We ran r2SCAN+SOC on substitutional Zr on the Nb site ($\mathrm{Zr_{Nb}}$) (site 3 of 5) in Nb$_{14}$VSn in P4/mmm (1/28 substitution) and found that its near-Fermi-level density of states (DOS, window half-width ≈ 0.4 eV) is 1.123 states/eV per atom.

We ran HSE06 on substitutional Pt on the Ru site ($\mathrm{Pt_{Ru}}$) in WRuNi$_2$ in P4/mmm (1/8 substitution) and found that its near-Fermi-level density of states (DOS, window half-width ≈ 0.4 eV) is 0.562 states/eV per atom.

We ran HSE06 on Rh substituting for Pd in B2 PdCu in Pm-3m (1 in 16) (remark: doubtful: the average over energy may be far from the value at the Fermi level itself, and can even change the other way) and found that its near-Fermi-level density of states (DOS, window half-width ≈ 0.4 eV) is 0.638 states/eV per atom.

When substitutional La on the Ra site ($\mathrm{La_{Ra}}$) in RaAs$_3$ in C2/m (1/8 substitution) is calculated with r2SCAN, the near-Fermi-level density of states (DOS, window half-width ≈ 0.4 eV) is 0.200 states/eV per atom.

When substitutional Li on the Pt site ($\mathrm{Li_{Pt}}$) in Pt$_2$B in P6$_3$/mmc (25% Li doping) is calculated with r2SCAN+SOC, the near-Fermi-level density of states (DOS, window half-width ≈ 0.4 eV) is 0.388 states/eV per atom.

We ran r2SCAN on CuRu$_2$PtZn in C2/c and found that its near-Fermi-level density of states (DOS, window half-width ≈ 0.4 eV) is 1.029 states/eV per atom and its energy relative to the composition-weighted average of Cu$_3$PtZn and Ru$_3$PtZn in their C2/c forms is 118.0 meV/atom.

We ran PBEsol on substitutional As on the Si site ($\mathrm{As_{Si}}$) (5-fold site) in ordered BaAl$_2$Si$_{1.5}$Ge$_{0.5}$ in C222 (1/9 substitution) and found that its near-Fermi-level density of states (DOS, window half-width ≈ 0.4 eV) is 0.386 states/eV per atom.

When a (110)-oriented surface of NiBi$_2$ in Pa$\bar{3}$ (d$_{slab}$ = 9.2 Å) is calculated with rev-vdW-DF2, the near-Fermi-level density of states (DOS, window half-width ≈ 0.4 eV) is 0.611 states/eV per atom.

We ran HSE06 on ordered Hf$_{0.75}$Ti$_{0.25}$N in C2/m and found that its near-Fermi-level density of states (DOS, window half-width ≈ 0.4 eV) is 0.298 states/eV per atom.

We ran HSE06 on substitutional K on the Sr site ($\mathrm{K_{Sr}}$) in Ba$_3$Sr$_2$In$_4$ in P$\bar{3}$m1 (1/8 substitution) and found that its near-Fermi-level density of states (DOS, window half-width ≈ 0.4 eV) is 0.651 states/eV per atom.

When La$_2$Ag$_4$AlCdIn$_2$ in P4mm is calculated with HSE06, the near-Fermi-level density of states (DOS, window half-width ≈ 0.4 eV) is 0.532 states/eV per atom.

When Sr$_2$CuPAs in Cmc2$_1$ is calculated with r2SCAN, the near-Fermi-level density of states (DOS, window half-width ≈ 0.4 eV) is 0.488 states/eV per atom.

We ran HSE06 on Sr$_2$MnPt$_3$Si$_4$ in C222 and found that its near-Fermi-level density of states (DOS, window half-width ≈ 0.4 eV) is 0.347 states/eV per atom, its spin polarisation in the vicinity of the Fermi level is 6.03 % and its highest spin magnetic moment among all atomic sites is 4.136 μ_B.

We ran r2SCAN on florenskyite (TiFeP) and found that its near-Fermi-level density of states (DOS, window half-width ≈ 0.4 eV) is 0.664 states/eV per atom.

We ran HLE17 on Mg4YPt2 in P42/mnm and found that its near-Fermi-level density of states (DOS, window half-width ≈ 0.4 eV) is 0.542 states/eV per atom.

When MoIr$_2$Al$_8$ in Immm is calculated with PBEsol, the near-Fermi-level density of states (DOS, window half-width ≈ 0.4 eV) is 0.255 states/eV per atom.

When substitutional Cd on the Zn site ($\mathrm{Cd_{Zn}}$) (site 3 of 3) in Zn$_7$Al in P$\bar{6}$m2 (1/21 substitution) is calculated with r2SCAN, the near-Fermi-level density of states (DOS, window half-width ≈ 0.4 eV) is 0.205 states/eV per atom.

When Mo substituting for Ta in Ta4V3Rh in P4/mmm (1 in 16) is calculated with r2SCAN, the near-Fermi-level density of states (DOS, window half-width ≈ 0.4 eV) is 1.021 states/eV per atom.

When substitutional W on the Mo site ($\mathrm{W_{Mo}}$) in NbMoCr$_4$ in F$\bar{4}$3m (1/4 substitution) is calculated with BLYP, the near-Fermi-level density of states (DOS, window half-width ≈ 0.4 eV) is 1.305 states/eV per atom.

When NbPt$_{12}$Al$_3$ in P4/mmm is calculated with r2SCAN-L, the near-Fermi-level density of states (DOS, window half-width ≈ 0.4 eV) is 0.473 states/eV per atom.

We ran r2SCAN on SrPd$_2$As$_3$P in Imm2 and found that its near-Fermi-level density of states (DOS, window half-width ≈ 0.4 eV) is 0.275 states/eV per atom, its Voigt–Reuss–Hill shear modulus is 21.92 GPa, its aggregate Young's modulus Y (VRH) is 60.30 GPa, its Poisson's ratio (Voigt–Reuss–Hill average) is 0.376, its v$_L$ (polycrystal) is 4.301 km/s and its aggregate shear-wave velocity V$_S$ is 1.919 km/s.

We ran PBEsol on substitutional H on the O site ($\mathrm{H_{O}}$) (next to 1 Cu) in dicalcium cuprate in Immm (3.7% H doping) and found that its near-Fermi-level density of states (DOS, window half-width ≈ 0.4 eV) is 0.147 states/eV per atom.

When lautite (CuAsS) is calculated with PBEsol+D3(BJ), the near-Fermi-level density of states (DOS, window half-width ≈ 0.4 eV) is 0.101 states/eV per atom.

When a neutral Sn interstitial ($\mathrm{Sn_{i}}$) in ordered Ge$_{0.5}$Si$_3$Sn$_{0.5}$C$_3$ in Cm (28-atom supercell) is calculated with r2SCAN+SOC, the near-Fermi-level density of states (DOS, window half-width ≈ 0.4 eV) is 0.143 states/eV per atom.